Computed values

r²SCAN gives the (11-21) face of SrHg4Cd intermetallic (space group No. 174) a surface energy of 0.47 J/m2.
r²SCAN predicts that Ta2N (space group P-3m1) has a volume of 13.3 Å³/atom.
HSE gives potassium hexafluoronickelate(IV) (space group No. 186) a computed band gap of 4.58 eV.
r²SCAN predicts that Sc2B2O (space group R-3m) has a net magnetic moment of 0.00 μB/atom.
r²SCAN gives the tantalum platinum phosphide Ta4PtP (space group No. 124) a density of 15.98 g/cm³, an energy above competing phases of 104 meV/atom, a cohesive energy of 7.34 eV/atom and a states at Fermi level of 0.81 per eV per atom.
Boltzmann equation in r²SCAN+rVV10 gives the mercury cadmium zinc selenide HgCd2ZnSe4 (space group No. 82) (temperature: 300) a mean lattice thermal conductivity at 300 K by the Boltzmann equation in r2SCAN of 1.32 W/(m K), a lattice thermal conductivity in its worst direction at 300 K by the Boltzmann equation in r2SCAN of 1.09 W/(m K), a ratio of the best direction's lattice thermal conductivity to the worst's at 300 K by the Boltzmann equation in r2SCAN of 1.32, a mean width of the phonons, as a share of their frequency, in r2SCAN with dispersion forces at 300 K of 3.7 % and a share of the lattice thermal conductivity that is tunnelling between modes at 300 K by the Boltzmann equation in r2SCAN of 8.23 %.
r²SCAN+DMFT at 600 K with J = 0.8 eV and a fixed double counting gives VPd2 intermetallic (space group No. 71) (j: 0.8, double counting: fixed, bands: r2scan, kelvin: 600) (remark: with mostly assumed scattering) a paramagnet's power factor at 600 K by DMFT of 0.0 μW/(cm K²) and a paramagnet's electronic thermal conductivity at 600 K by DMFT of 26.6 W/(m K).
r²SCAN predicts that fergusonite thulium niobate has a formation energy of -3.51 eV/atom.
r²SCAN gives copper(I) borate (space group No. 167) a density of 5.05 g/cm³ and an energy above competing phases of 96 meV/atom.
GGA-PBEsol gives scandium monoxide (space group No. 194) a net magnetic moment of 0.00 μB/atom.
GGA-PBEsol gives ZnAl5 (space group P63/mmc) a bulk modulus of 84 GPa.
r²SCAN+rVV10 gives PbPtSe3 (space group R-3) a density of 8.22 g/cm³, an energy above competing phases of 173 meV/atom and a cohesive energy of 3.83 eV/atom.
r²SCAN+rVV10 predicts that the (111) surface of PtGeTe (space group P213) (remark: may be polar) has a surface energy of 1.32 J/m2.
harmonic phonons (r²SCAN+U, with PBEsol+U's Born charges) gives Fe4B6O13 (space group No. 121) a lowest optical phonon at Γ (negative if imaginary) by r2SCAN+U of 118 cm⁻¹, a highest phonon at Γ without the LO shift by r2SCAN+U of 1085 cm⁻¹, a lowest phonon among the waves that double the cell (negative if imaginary) by r2SCAN+U of 92 cm⁻¹, a most imaginary phonon (negative, or 0 if there is none) by r2SCAN+U of 0 cm⁻¹, a top of the phonon spectrum by r2SCAN+U of 1167 cm⁻¹ and a mean phonon frequency by r2SCAN+U of 581 cm⁻¹.
r²SCAN gives tin selenide (space group No. 61) a formation energy of -0.43 eV/atom. When SnSe (Pnma) is measured, the formation enthalpy is -88.7 kJ/mol (298.15 K).
r²SCAN gives the gallium aluminum oxide Ga3AlO6 (space group No. 148) a lattice thermal conductivity along a at 300 K by the Boltzmann equation in r2SCAN of 11.45 W/(m K), a lattice thermal conductivity along b at 300 K by the Boltzmann equation in r2SCAN of 11.45 W/(m K), a lattice thermal conductivity along c at 300 K by the Boltzmann equation in r2SCAN of 14.73 W/(m K), a free path beyond which half of the heat is carried at 300 K by the Boltzmann equation in r2SCAN of 83.6 nm, a mean lattice thermal conductivity with one isotope of each element at 300 K by the Boltzmann equation in r2SCAN of 12.62 W/(m K) and a share of the heat-carrying phonons' scattering that is by four-phonon collisions at 300 K by the Boltzmann equation in r2SCAN of 4.3 %.
r²SCAN predicts that the (0001) face of Sr2Pb intermetallic (space group No. 194) has an ionization energy of 2.33 eV.
r²SCAN predicts that the (111) face of Pt5Ga3 intermetallic (space group No. 65) has a work function of 4.87 eV.
an independent-particle absorption spectrum (r²SCAN, shifted to HSE06's gap) gives ZnSnO2 (space group Pbca) a computed height of the onset of absorption above the band gap of 0.02 eV, a birefringence at 589 nm of 0.027 and a refractive index at 589 nm of 2.26.
r²SCAN+rVV10 gives TiNbTe3 (space group Cm) a bulk modulus of 42 GPa.
r²SCAN+rVV10 predicts that TlInSeS (space group No. 160) (temperature: 300) has a lattice thermal conductivity along c at 300 K by the Boltzmann equation in r2SCAN of 0.85 W/(m K).
HSE gives the zinc palladium oxide ZnPdO3 (space group No. 148) a computed band gap of 2.79 eV.
r²SCAN gives MgSn3Sb3As (space group No. 221) a formation energy of -0.01 eV/atom.
PBE0 gives the cadmium zinc oxide Cd3Zn13O16 (space group No. 25) a formation energy of -1.43 eV/atom.